Computed values

With PET-OMat-S (machine-learned potential), we obtain for HfZr2N3 (space group Immm) a ΔH_f of -1.82 eV/atom.
With GFN1-xTB (tight binding), we obtain for a lead dopant on a titanium site in TiS (space group P-6m2) (1/18 substitution) an electronic density of states near the Fermi level (within about 0.4 eV) of 2.500 states/eV per atom.